At the r2SCAN level, Hf on Si's site next to interstitial Na in α-quartz SiO2 (P3221) (charge +1) shows an O Bader charge (one atom, 1.3 Å from the defect center) of -1.48 e, an O Bader charge (one atom, 2.2 Å from the defect center) of -1.44 e, an O Bader charge (one atom, 2.4 Å from the defect center) of -1.64 e, a Si Bader charge (one atom, 2.6 Å from the defect center) of 3.25 e, an O Bader charge (one atom, 2.6 Å from the defect center) of -1.64 e and an O Bader charge (one atom, 2.7 Å from the defect center) of -1.44 e.
According to HSE06, the (B_Si + F_C) complex in 4H-SiC (4H polytype, charge +1, spin 1/2, on the hexagonal site of Si and the quasi-cubic site of C, about C1 symmetry, nucleus: Si with 4 C at 1.88 to 1.89 Å, 2.9 Å from the atom with the most spin) (remark: this charge is never the stable one; rough, as it's sensitive to the k-mesh; the isotropic part lacks core polarization) has a ²⁹Si a_iso of -50.1 MHz and an A_dip(²⁹Si) (A∥ = A_iso + 2A_dip) of -2.14 MHz.
According to optB86b-vdW on r²SCAN geometries, beryllium hopping between interstitial positions in ZrB2 (P6/mmm) (remark: not checked against measurements) has a barrier to migration parallel to the (001) plane of 1.34 eV, a migration energy for three-dimensional diffusion of 1.67 eV, an energy cost of the true interstitial over the most stable form, where it replaces a host atom on its site of 0.10 eV and an activation energy for migration as a true interstitial, with no stop on a host atom's site of 1.24 eV.
According to HSE06 on r²SCAN geometries, an O atom (bonded to 3 Ga; 3.45 Å from the defect) at an O vacancy holding two H (charge +2; as one H on metal and a hydroxyl; the missing O was bonded to 3 Ga; nearest metals Ga at 1.9 Å, Ga at 2.3 Å, Ga at 2.5 Å, Ga at 2.7 Å and Ga at 2.9 Å) in Ga2O3 with an amorphous structure (remark: such values missed their lab check; a learned potential made the glass) has a NQCC C_Q for ¹⁷O of 5.32 MHz.
According to harmonic transition-state theory on r²SCAN+rVV10//rev-vdW-DF2, HCOOH* → HCOO* + H* over Mo(110) carrying 1.1 PhMe/nm² (supercell area of 1.75 nm²) (remark: the same calculation in rev-vdW-DF2 missed its lab check on clean surfaces' barriers; any barrier to entering the layer is left out) has a log10 γ (reaction probability per gas-phase collision with the surface, no blocking by the layer, 300 °C) of 0.0.
At the r²SCAN on r²SCAN+rVV10 geometries level, a C atom (in CH3AlClO3; bonded to 3 H and O) of the adsorbed product of the step O-AlMeCl* + O3 → O-AlCl(OOOMe)* (earlier: AlMe2Cl monomer binds at O-H and loses Me as CH4) on hydroxylated α-Al2O3(0001) (15.3 bridging OH/nm²) (adsorbed at an areal density of 0.73/nm²) (remark: the product may have lower forms) shows a ground-state Bader charge of C of 0.44 e, a net Bader charge of the core-ionized carbon atom, core-hole charge included of -0.60 e and an adsorbate's uptake of Bader electrons in response to core ionisation (overstates the charge transfer) of 0.09.
At the HSE06 level, the (B_Mg + B_Mg) complex in MgO (Fm-3m) (charge -1, spin 1/2, about C2v symmetry, nucleus: Mg with 6 O at 1.91 to 2.14 Å, 4.4 Å from the atom with the most spin, mean of 2 alike) (remark: the isotropic part lacks core polarization) shows an A_iso(²⁵Mg) of -5.25 MHz and an anisotropic ²⁵Mg hyperfine coupling constant b (A∥ = a + 2b) of -0.40 MHz.
According to HSE06, the (Cl_O + Nb_Zr) complex in m-ZrO2 (charge +1, spin 1/2, on the O site with 3 Zr at a mean 2.09 Å, about C1 symmetry, nucleus: Zr with 7 O at 2.05 to 2.26 Å, 3.48 Å from the atom with the most spin) (remark: hardly checked against measurements for such a metal; the isotropic part is numerically unsure by about 3 MHz; the isotropic part lacks core polarization) has an a_iso(⁹¹Zr) of -8.36 MHz.
According to LAK on r²SCAN geometries, an In atom (bonded to 6 O; 3.87 Å from the defect) at an O vacancy with one H 2.1 Å away (charge -1; as H on metal; the missing O was bonded to 2 In and 1 Ga; the metals nearest to the vacant site are Ga at 1.5 Å, In at 1.7 Å, In at 2.3 Å, Ga at 3.8 Å and In at 3.9 Å) in amorphous InGaZnO_x (In/Ga/Zn molar ratio 2/1/1) (remark: such values missed their lab check, which had only other elements; a learned potential made the glass; metals trap two of the electrons, and in HSE06 such forms are almost never as stable as charge +1) has a ¹¹⁵In quadrupolar coupling constant C_Q of 136 MHz.
According to HSE06, Rh_Al in YAG (Al5Y3O12) (site 16a, first shell 6 × O at 1.92 Å on average, μi = μi(elemental)) (remark: a hybrid suits this metal reservoir poorly; not checked against measurements) has a defect formation energy at mid-gap of 5.78 eV, a favoured charge state with the Fermi energy at the middle of the band gap of 0.00 e, an E_f(q = +2, EF = E_VBM) of 3.41 eV, an E_f(q = +1, EF = E_VBM) of 3.96 eV, an E_f(q = 0, EF = E_VBM) of 5.78 eV and an E_f(q = -1, EF = E_VBM) of 10.71 eV.
According to PBEsol, the (O_i + V_Re) complex in ReAl6 (Cmcm) (remark: not checked against measurements; probably only metastable against splitting into two defects) has a defect formation energy relative to the lowest-energy O site at the Al-rich limit where a native defect becomes spontaneous of 0.37 eV, a defect formation energy relative to the lowest-energy O site at the Re-rich limit where a native defect becomes spontaneous of 2.96 eV and a formation energy above that of the most favorable O site, for chemical potentials at the middle of their allowed range of 1.66 eV.
According to r²SCAN on r²SCAN+rVV10 geometries, a surface N atom (bonded to 3 Ga, and to Al of the adsorbate; level with the adsorbate-free surface's top heavy atom) beside intact adsorbed AlMe2Cl on bare (10-10) face of GaN (adsorbed at an areal density of 1.01/nm²) (remark: at best metastable, as a reacted form is lower) has a ground-state Bader charge of N of -1.80 e and a net Bader charge of the core-ionized nitrogen atom, core-hole charge included of -1.45 e.
According to r2SCAN, interstitial H in amorphous In-Hf-Zn-O with an In:Hf:Zn atomic ratio of 3:1:2 (charge -1, with H bonded to In at 1.78 Å, Zn at 1.96 Å, In at 2.19 Å, and 2.46 Å from the nearest O) (remark: a learned potential made the glass; this method's wavenumbers just missed their lab check) has a highest harmonic wavenumber of H of 1673 cm^-1 and a Bader charge on H of -0.45 e.
At the rev-vdW-DF2 level, the reaction chd* → cyclo[CH2CHCHCHCHCH]* + H* on Al/Ru-terminated RuAl(110) (chd: 1,3-cyclohexadiene) (remark: this method missed its lab check) shows an activation energy from the adsorbed reactant of 0.17 eV and a TS energy vs. gas-phase reactant of -1.96 eV.
According to LAK on r²SCAN geometries, an O atom (bonded to 1 Ga and 3 Zn; 3.19 Å from the defect) at an O vacancy holding one H (charge +1; as H on metal; the missing O was bonded to 1 In, 1 Ga and 2 Zn; nearest metals Zn at 1.9 Å, Zn at 2.0 Å, Ga at 2.4 Å, In at 2.4 Å and Zn at 2.9 Å) in amorphous InGaZnO_x (In/Ga/Zn molar ratio 1/3/6) (remark: such values missed their lab check; a learned potential made the glass) has a NQCC C_Q for ¹⁷O of -2.91 MHz.
According to HSE06, a vacancy of C next to interstitial H in C (Fd-3m) (net spin 2 μB at charge -1 and 1 μB at charge -2) has a total mass-weighted distortion ΔQ (-1/-2) of 0.41 amu^½ Å and a maximum atomic displacement between charge states -1 and -2 of 0.11 Å.
According to HSE06 on HSE06+D3(BJ) geometries, an added F atom (bonded to 1 Hf at 1.94 Å; 0.1 Å into the monolayer WSe2 from the interface) at a Se vacancy with added 2 F (charge 0; 1.3 Å into the monolayer WSe2 from the interface) in a stack of amorphous HfO2 on monolayer WSe2 (remark: one small model of the interface) has an IAO atomic charge of fluorine in the electronic ground state of -0.54 e.
At the r2SCAN level, the 11 O atoms (those within 4 Å of the defect) at interstitial H (charge -1; as H on metal; nearest metals In at 1.9 Å, In at 2.7 Å, In at 2.9 Å, In at 3.1 Å and In at 3.2 Å) in In2O3 with an amorphous structure (remark: not checked against measurements; a learned potential made the glass; usually not the lowest form at this charge; without the cell's charged background, about 0.2 eV higher per unit of positive charge) shows an average initial-state O 1s core-level binding energy shift relative to the same atoms in the defect-free structure of -0.08 eV.
According to G0W0@ωB97X-D3(BJ)//ωB97X-D3(BJ), gaseous Mo(NtBu)2(NH2)2 (name: diamidobis(tert-butylimido)molybdenum) (remark: not checked against measurements) has a binding energy of occupied level 13 counted down from the HOMO, degenerate levels counted once of 13.8 eV, a binding energy of occupied level 14 counted down from the HOMO, degenerate levels counted once of 15.0 eV, a binding energy of occupied level 15 counted down from the HOMO, degenerate levels counted once of 15.2 eV, a binding energy of occupied level 16 counted down from the HOMO, degenerate levels counted once of 15.4 eV, a binding energy of occupied level 17 counted down from the HOMO, degenerate levels counted once of 15.9 eV and a binding energy of occupied level 18 counted down from the HOMO, degenerate levels counted once of 17.5 eV.
At the detailed balance with unit sticking on optB88-vdW//rev-vdW-DF2 level, AlH2(N(CH3)2) adsorbed on Al-terminated NiAl(100) (remark: the same calculation in rev-vdW-DF2 missed its lab check on binding energies) shows a log10(k_des/s⁻¹) at 200 °C of -13.0, a log10(k_des/s⁻¹) at 300 °C of -7.4 and a log10(k_des/s⁻¹) at 400 °C of -3.6.
At the r2SCAN level, Mn substituting for Si at the Σ5 (310)[001] symmetric tilt grain boundary in fluorite CoSi2 (most open Si substitutional site, solute coverage 1/0.89 nm⁻²) (remark: not checked against measurements) shows a segregation energy E_seg (zero: solute substituting in bulk CoSi2, negative: bound) of -0.64 eV.
At the r2SCAN level, K on Ti's site in TiAl3 (I4/mmm) (rich limits set by the pure elements or spontaneous vacancies, ignoring other compounds) (remark: not checked against measurements) shows a solution energy of K under Ti-rich conditions, relative to bulk K of 5.54 eV and a solution energy of K under Al-rich conditions, relative to bulk K of 3.80 eV.
According to r2SCAN, Zr_La in hexagonal La2O3 (P-3m1) (charge -1, atom: Zr with 5 O at 2.07 to 2.24 Å, part of the defect) has a ground-state Bader charge of Zr of 2.01 e.
At the PW6B95-D3(BJ)//ωB97X-D3(BJ) level, the gas-phase reaction HfCl4 + Si(OH)3(Si(OH)3) → Hf(Si(OH)3)Cl3 + SiCl(OH)3 (second reactant: a molecular model of an oxygen vacancy, which is an Si-Si bond; surface modeled: silica) (remark: not checked against measurements; the saddle lies below the separated products; another of the model's groups binds in the highest saddle, which may lie too low; a lower saddle may exist) shows a ΔH‡(298 K) relative to separated reactants on the singlet surface of 42.9 kJ mol⁻¹.